crystal & case & functional & remark & result \\
\hline
substrate-free HfO₂ film with a thickness of 2 cation layers, cut parallel to the (111) plane of the polar Pca21 crystal & polar c axis, 1×2 supercell, 1 O²⁻ added to the positive surface and as many removed from the negative surface per 90 Å² cell, surfaces labeled by the as-cut polarization & r2SCAN+rVV10 & not checked against measurements; the film left that phase as it relaxed, and what it became depends on the search; the k-mesh can miss a band edge & EA of the positively polarized surface 2.47 eV; electron affinity χ of the negatively poled surface 2.44 eV \\
free-standing (112) slab of tetragonal (P42/nmc) Hf₀.₅Zr₀.₅O₂ with 8 cation layers & hkl relative to a 3.6 Å × 3.6 Å × 5.2 Å cell, alternating Hf and Zr cation planes, each surface covered with 5 H₂O per 37 Å² cell & r2SCAN+rVV10 & not checked against measurements; it may have no barrier to the lower form; some molecules are loosely bound and turn easily; sensitive to the arrangement of H; only metastable; the k-mesh can miss a band edge & electron affinity from the bulk band edge for the surface with the higher vacuum level 1.63 eV; bulk-based EA of the surface with the lower E_vac 1.17 eV \\
freestanding (1̄11)-oriented monoclinic ZrO₂ (P21/c) thin film with a thickness of 3 cation layers & H₂O adsorbed on both faces, 4 per 44 Å² on each & r2SCAN+rVV10 & not checked against measurements; some molecules are loosely bound and turn easily; sensitive to the arrangement of H; the k-mesh can miss a band edge & electron affinity from the bulk band edge for the surface with the higher vacuum level 1.49 eV \\
8-cation-layer CeO₂(110) slab (fluorite, Fm-3m) in vacuum & top and bottom surfaces each with 1 × (3 O exchanged for 2 N) per 42 Å² cell & r2SCAN+rVV10 & not checked against measurements; the k-mesh can miss a band edge & electron affinity (EA) based on the bulk conduction band edge, averaged over the top and bottom surfaces 2.64 eV \\
isolated (0001)-oriented La₂O₃ film with 4 cation layers, taken from the hexagonal P-3m1 structure & planes indexed in a 3.9 × 3.9 × 6.1 Å lattice, strained by -2% along both in-plane axes, bare surfaces & r2SCAN+rVV10 & not checked against measurements; the k-mesh can miss a band edge & electron affinity (EA) based on the bulk conduction band edge, averaged over the top and bottom surfaces 1.70 eV \\